With rVV10, we obtain for Te₂AsPS (space group C2/m, No. 12) a density of 5.071 g/cm³, a mean distance to the nearest neighbour of 2.717 Å, a lattice constant a of 19.45 Å, a lattice constant b of 3.914 Å, a lattice constant c of 6.811 Å and a β of the conventional cell of 96.65 °. Calculations on HfSnS₂SeTe (space group P1, No. 1) with r2SCAN+D3(BJ) yield a density of 5.987 g/cm³, a mean distance to the nearest neighbour of 2.605 Å, a lattice constant a of 7.360 Å, a lattice constant b of 7.388 Å, a lattice constant c of 7.509 Å and a mean distance from Hf to its 6 nearest neighbours of 2.668 Å. Calculations on Mn6BSiGe (space group P-6) with r2SCAN yield a density of 6.571 g/cm³, a mean distance to the nearest neighbour of 2.353 Å, a lattice constant a of 6.427 Å, a lattice constant c of 3.116 Å, a mean distance from Ge to its 9 nearest neighbours of 2.538 Å and a mean distance from Si to its 9 nearest neighbours of 2.489 Å. With r2SCAN, we obtain for Sc6GeTe4S (space group C2/m) a density of 5.194 g/cm³, a mean distance to the nearest neighbour of 2.724 Å, a lattice constant a of 6.974 Å, a lattice constant b of 12.38 Å, a lattice constant c of 6.975 Å and a β of the conventional cell of 110.1 °. With r2SCAN, we obtain for Cr3Fe2Ir4 (space group Immm) (remark: not the ground state; doubtful: two programs disagree under PBEsol) a density of 14.25 g/cm³, a mean distance to the nearest neighbour of 2.609 Å and a mean distance from Fe to its 12 nearest neighbours of 2.686 Å. Calculations on Ag₂HgSiOSe₃ (space group Cm, No. 8) with HSE06 yield a density of 5.967 g/cm³, a mean distance to the nearest neighbour of 2.172 Å, a lattice constant a of 8.832 Å, a lattice constant b of 7.976 Å, a lattice constant c of 6.926 Å and a β of the conventional cell of 127.3 °. Calculations on Pt₄Ag₅ (space group I4/mmm, No. 139) with r2SCAN yield a density of 14.97 g/cm³, a mean distance to the nearest neighbour of 2.786 Å, a lattice constant a of 8.577 Å, a lattice constant c of 3.981 Å and a mean distance from Pt to its 12 nearest neighbours of 2.828 Å. Calculations on Cu₄Zn₂TiGeS₈ (space group Pm, No. 6) with HSE06 yield a density of 4.148 g/cm³, a mean distance to the nearest neighbour of 2.278 Å, a lattice constant a of 6.221 Å, a lattice constant b of 7.509 Å, a lattice constant c of 6.529 Å and a β of the conventional cell of 90.18 °. With r2SCAN, we obtain for LaY₃Hf₃ZrO₁₄ (space group R3̄m, No. 166) a density of 7.143 g/cm³, a mean distance to the nearest neighbour of 2.122 Å, a lattice constant a of 7.452 Å, a lattice constant c of 18.22 Å, a mean distance from Hf to its 6 nearest neighbours of 2.064 Å and a mean distance from Zr to its 6 nearest neighbours of 2.087 Å. With r2SCAN, we obtain for Mo2CoNiGe2 (space group Pmc21) a density of 9.433 g/cm³, a mean distance to the nearest neighbour of 2.409 Å, a lattice constant a of 3.629 Å, a lattice constant b of 7.146 Å, a lattice constant c of 6.174 Å and a mean distance from Co to its 4 nearest neighbours of 2.321 Å. With r2SCAN, we obtain for Au₄Ag₂Sn₃ (space group C2/m, No. 12) a density of 12.27 g/cm³, a mean distance to the nearest neighbour of 2.800 Å, a lattice constant a of 9.041 Å, a lattice constant b of 3.566 Å, a lattice constant c of 11.68 Å and a β of the conventional cell of 102.2 °. Calculations on ordered WTe₁.₇₅S₀.₂₅ (space group Pm, No. 6) with r2SCAN+D3(BJ) yield a density of 9.145 g/cm³, a mean distance to the nearest neighbour of 2.688 Å, a lattice constant a of 6.164 Å, a lattice constant b of 3.457 Å, a lattice constant c of 14.15 Å and a β of the conventional cell of 90.93 °. Calculations on ordered TiSbTe₀.₅Se₀.₅ (space group Imm2, No. 44) with r2SCAN yield a density of 6.762 g/cm³, a mean distance to the nearest neighbour of 2.736 Å, a mean distance from Te to its 4 nearest neighbours of 2.876 Å and a mean distance from Se to its 4 nearest neighbours of 2.844 Å. With r2SCAN, we obtain for ordered Mg₀.₂Cd₀.₄Hg₀.₄O (space group C2/m, No. 12) a density of 9.268 g/cm³, a mean distance to the nearest neighbour of 2.216 Å, a lattice constant a of 10.52 Å, a lattice constant b of 4.644 Å, a lattice constant c of 7.260 Å and a β of the conventional cell of 132.5 °. With r2SCAN, we obtain for Ti₂Ru (space group Fmmm, No. 69) a density of 7.157 g/cm³, a mean distance to the nearest neighbour of 2.645 Å and a mean distance from Ti to its 14 nearest neighbours of 2.896 Å. Calculations on SrBi₂HfS₄O₂ (space group P1, No. 1) with r2SCAN yield a density of 5.859 g/cm³, a mean distance to the nearest neighbour of 2.319 Å, a lattice constant a of 6.601 Å, a lattice constant b of 6.718 Å, a lattice constant c of 7.055 Å and a mean distance from O to its nearest neighbour of 1.961 Å.